First-principles data

Compound, Symmetry, System, Theory, Remark, Result
amorphous Ga2O3, -, "O atom (bonded to 3 Ga; 3.25 Å from the defect) at interstitial H (charge -1; as H on metal; nearest metals Ga at 1.6 Å, Ga at 2.3 Å, Ga at 2.6 Å, Ga at 2.7 Å and Ga at 3.1 Å)", LAK on r2SCAN geometries, such values missed their lab check; a learned potential made the glass; usually not the lowest form at this charge; includes a lasting rearrangement of the glass, C_Q(¹⁷O) 4.69 MHz
(100)-(2×1) Si₀.₅Ge₀.₅ with one F on each dimer atom, -, "etch step (*Ge)(*Si)SiF2 + HF(g) → (*Si)SiF3 + *GeH (HF breaking the Si-Ge back bond; once the site has reacted with 1 F2), initial bond lengths of one Si at the site: Si–F 1.59 and 1.59 Å, Si–Si 2.34 Å, Si–Ge 2.38 Å, 1.22 nm² surface cell", ωB97M-V//r2SCAN+rVV10, r2SCAN+rVV10 missed its lab check on barriers; one random arrangement of the alloy, E(TS) − E(adsorbed state) 1.62 eV; E_TS − E_separated reactants 1.12 eV; reverse activation energy 2.21 eV
diffusion of the Ti vacancy in bulk rock-salt TiN, -, -, DFT (PBEsol), not checked against measurements, migration activation energy 4.01 eV
gas-phase dissociative electron attachment e⁻ + Rh(MeCp)(CO)2 → Rh(CO)2 + MeCp⁻, -, -, ωB97M-V//ωB97X-D3(BJ), not checked against measurements, thermochemical threshold at 0 K 2.09 eV
HfF₄ (100), -, "ligand transfer F* + SiHCl(CH3)2 → Cl* + SiHF(CH3)2, which hands Cl to a top Hf atom (originally bonded to 6 F), 1.52 nm² slab cell", ωB97M-V//r2SCAN+rVV10, not checked against measurements, "energy of adsorption before the reaction step (negative if bound) -1.06 eV; reaction energy from the separated reactants to the separated products -0.16 eV; energy of reaction from the isolated reactants to the adsorbed products, without desorption -1.09 eV; E_des(product) 0.94 eV"
AlHI2 adsorbed on Al/Co-terminated CoAl(110), -, -, optB88-vdW//rev-vdW-DF2, "the same calculation in rev-vdW-DF2 missed its lab check on binding energies; an adsorbate has partly split; some starts fell apart, so it may be short-lived", harmonic Gibbs free energy of adsorption at 10 Pa and 200 °C -1.90 eV; harmonic Gibbs free energy of adsorption at 10 Pa and 300 °C -1.63 eV; harmonic Gibbs free energy of adsorption at 10 Pa and 400 °C -1.36 eV
gas-phase reaction cyclo[C(CH2CH3)(SiI3)CHCHCHCH] → cyclo[C(CHCH3)CHCHCHCH] + SiHI3, -, -, transition-state theory on ωB97M-V//PBE0-D3(BJ) with Lindemann falloff, this method missed its lab check on main-group rates, log10 k (s⁻¹) at 300 °C in 100 Pa N₂ -13.8
bare monoclinic-phase ZrO₂ (1̄11) substrate, -, "Cl atom (in Cl3Si; bonded to Si, and to Zr of the surface; one of 2 alike) of reacted SiCl4 (split into Cl3Si (on O and Zr) and Cl (on Zr)), adsorbate coverage of 0.75 per nm²", PBEsol ΔSCF on r2SCAN+rVV10 geometries, "its lab check passed, but had no case like this; other products may be lower", "Cl 2p3/2 core-level binding energy (CLBE, from the surface's pre-adsorption vacuum level, aligned to one measured peak) 205.54 eV"
amorphous In-Zn oxide (In:Zn = 1:5), -, "H atom (neighbours In at 1.76 Å (which has 4 O); nearest O at 2.70 and 2.84 Å; H at 1.82 Å) at an O vacancy holding two H (charge +2; as one H on metal and a hydroxyl; the missing O was bonded to 3 In; nearest metals In at 2.1 Å, In at 2.2 Å, In at 2.9 Å, Zn at 3.5 Å and In at 3.6 Å)", HSE06 on r2SCAN geometries, "such values missed their lab check, which had only other elements; a learned potential made the glass", ²H quadrupolar coupling constant (C_Q) 0.052 MHz; asymmetry parameter η of the electric field gradient tensor 0.24
Ta2N, P-31m, "O trapped at a vacancy of Ta, O next to 5 Ta and 2 N", RPBE on rescaled r2SCAN geometries, not checked against measurements, "interstitial O–vacancy binding energy without zero-point correction (positive = attractive) 1.53 eV; energy released when the vacancy captures an interstitial O atom (positive if exothermic, with r²SCAN zero-point correction) 1.52 eV"
gaseous SiF3(SH), -, name: trifluoro(sulfanyl)silane, ωB97M-V//ωB97X-D3(BJ), not checked against measurements, vertical ionization potential 11.16 eV; adiabatic ionization potential 10.64 eV; adiabatic electron affinity (AEA) with the anion as a loose complex of fragments 0.01 eV
amorphous TiO₂ with 4.1×10¹⁴ OH/cm², -, "reaction [C4H10O3P]H* + Hf(NMe2)4 → [C4H10O3P]Hf(NMe2)3* + HNMe2 (Hf(NMe2)4 = tetrakis(dimethylamido)hafnium) at a full inhibitor layer of butylphosphonic acid (bound by BuPO3H2 + OH* → PC4H10O3* + H2O; 3.4 per nm²), in-plane cell area 1.46 nm²", optB88-vdW//r2SCAN+rVV10, not checked against measurements; one patch of a glass that a learned potential made, "reaction energy with the products still adsorbed, referenced to the separated reactants -2.27 eV"